First-principles data

1. Cu3Ga [Fm-3m, no. 225]: HSE06 computed Eg 0.00 eV
2. hcp Mg [P63/mmc], -3.6% uniaxial strain along [11-20]: r2SCAN DOS within ~0.2 eV of EF 0.358 states/eV per atom, ⟨vF⟩ 9.505 10⁵ m/s, orientationally averaged unscreened plasma frequency 7.364 eV, orientationally averaged ρλ figure of merit 10.78 10⁻¹⁶ Ω m², axial stress under uniaxial loading (tensile positive) -2.213 GPa
3. ZrPdSi2 [R-3m]: PET-OMat-S (machine-learned potential) Voigt–Reuss–Hill shear modulus 53.60 GPa, E_VRH 142.3 GPa, elastic stiffness c11 243.2 GPa, elastic stiffness c12 125.0 GPa, elastic stiffness c13 95.98 GPa, elastic stiffness c33 157.4 GPa
4. AlGaP2O8 [Cm], on the lattice of AlGaV2O8: r2SCAN lowest optical phonon frequency at Γ (imaginary shown as negative) -434.3 cm⁻¹, average electronic part of the relative permittivity 3.541, polarization-averaged long-wavelength refractive index 1.882
5. ordered Cs0.4Rb0.6H [C2/m, no. 12]: PBEsol Debye temperature from elastic constants 161.0 K
6. ordered Cd0.2Hg0.8Te [Imm2, no. 44]: PET-OMat-S (machine-learned potential) mean atomic volume 36.9 A^3/atom
7. Hf2Zr2CN3 [P4/mmm, no. 123]: SevenNet-0 (machine-learned potential) mean atomic volume 12.2 A^3/atom
8. BaAs2B2O7 [R32, no. 155]: SevenNet-l3i5+D3(BJ) (machine-learned potential) elastic stiffness c11 168.6 GPa, elastic stiffness c12 82.68 GPa, elastic stiffness c13 58.37 GPa, elastic stiffness c33 93.07 GPa, elastic stiffness c44 6.26 GPa
9. ordered Al0.5Ga0.5N [P3m1, no. 156], 2:2 superlattice: PBEsol mean atomic volume 10.9 A^3/atom
10. Ag2Ga2Te3S [C2, no. 5]: MS-PBEl (remark: doubtful: it includes the strain energy of another functional's geometry) E_form -0.30 eV per atom
11. MnCoNi4 [Pmm2], at 5 GPa: r2SCAN (remark: without LO-TO splitting) highest phonon wavenumber at q = 0 (without LO–TO splitting) 292 cm⁻¹
12. Mg3Cu3S4Te2 [P3m1, no. 156], at p = 4 GPa: SCAN computed Eg 0.00 eV